{"compound": "α-cristobalite SiO₂(101) with a single-silanol density of 4.9 nm⁻²", "system": "reaction O-AlMeCl* + H → O-AlCl* + CH4 (ligand's removal by a hydrogen atom; following O-H* + AlMe2Cl → O-AlMeCl* + CH4; the grafted Al is bonded to one O and one OH of the surface), 1.63 nm² cell", "method": "r²SCAN+rVV10", "E_HOMO − E_vac of the slab after the reaction step with any gaseous product removed [eV]": -5.01, "lowest unoccupied orbital energy of the slab on the vacuum scale after the step, once any gaseous product has left [eV]": -2.72, "outward dipole of the supercell after the reaction and removal of any gaseous by-product, minus that of the pre-reaction surface [e Å]": -0.03}